{"formula": "Au2ZnSn2", "sg": "P2_1/m, No. 11", "xc": "DFT (r2SCAN)", "interband contribution to ε2 at 0.5 eV": 162, "interband contribution to ε2 at 0.75 eV": 92, "interband contribution to ε2 at 1 eV": 60, "interband contribution to ε2 at 1.25 eV": 43, "interband contribution to ε2 at 1.5 eV": 31, "interband contribution to ε2 at 2 eV": 17}
{"formula": "Sc4Ir2Ga", "sg": "R-3m, No. 166", "xc": "DFT (r2SCAN)", "interband contribution to ε2 at 3 eV": 12, "interband contribution to ε2 at 5 eV": 12}
{"formula": "Cu15Si4-type Li15Ge4", "xc": "DFT (r2SCAN)", "interband contribution to ε2 at 3 eV": 11, "interband contribution to ε2 at 5 eV": 6.0}
{"formula": "VMn2Al3", "sg": "P4mm, No. 99", "xc": "DFT (r2SCAN)", "interband contribution to ε2 at 3 eV": 18, "interband contribution to ε2 at 5 eV": 11}
{"formula": "NiRh2InC", "sg": "P4/mmm", "xc": "DFT (r2SCAN)", "interband contribution to ε2 at 0.5 eV": 31, "interband contribution to ε2 at 0.75 eV": 34, "interband contribution to ε2 at 1 eV": 33, "interband contribution to ε2 at 1.25 eV": 24, "interband contribution to ε2 at 1.5 eV": 23, "interband contribution to ε2 at 2 eV": 14}
{"formula": "L12 Ag3Au", "sg": "Pm-3m, No. 221", "xc": "DFT (r2SCAN)", "interband contribution to ε2 at 0.5 eV": 28, "interband contribution to ε2 at 0.75 eV": 34, "interband contribution to ε2 at 1 eV": 8.5, "interband contribution to ε2 at 1.25 eV": 3.5, "interband contribution to ε2 at 1.5 eV": 1.9, "interband contribution to ε2 at 2 eV": 0.75}
{"formula": "Sc3NiPt2Sn3", "sg": "P-62m", "xc": "DFT (r2SCAN)", "interband contribution to ε2 at 3 eV": 19, "interband contribution to ε2 at 5 eV": 9.7}
{"formula": "V6AuGe", "sg": "Pm-3", "xc": "DFT (r2SCAN)", "interband contribution to ε2 at 3 eV": 19, "interband contribution to ε2 at 5 eV": 8.7}
{"formula": "YIr2Al10", "sg": "Cmcm, No. 63", "xc": "DFT (r2SCAN)", "interband contribution to ε2 at 0.5 eV": 57, "interband contribution to ε2 at 0.75 eV": 46, "interband contribution to ε2 at 1 eV": 41, "interband contribution to ε2 at 1.25 eV": 37, "interband contribution to ε2 at 1.5 eV": 31, "interband contribution to ε2 at 2 eV": 32}
{"formula": "Hf4ZnAlC2", "sg": "P-6m2, No. 187", "xc": "DFT (r2SCAN)", "interband contribution to ε2 at 3 eV": 11, "interband contribution to ε2 at 5 eV": 7.7}
{"formula": "Hf6ON", "sg": "P-31c, No. 163", "xc": "DFT (r2SCAN)", "interband contribution to ε2 at 3 eV": 14, "interband contribution to ε2 at 5 eV": 7.1}
{"formula": "Mg2AgAl", "sg": "Pmmm, No. 47", "xc": "DFT (r2SCAN)", "interband contribution to ε2 at 0.5 eV": 80, "interband contribution to ε2 at 0.75 eV": 64, "interband contribution to ε2 at 1 eV": 58, "interband contribution to ε2 at 1.25 eV": 39, "interband contribution to ε2 at 1.5 eV": 32, "interband contribution to ε2 at 2 eV": 19}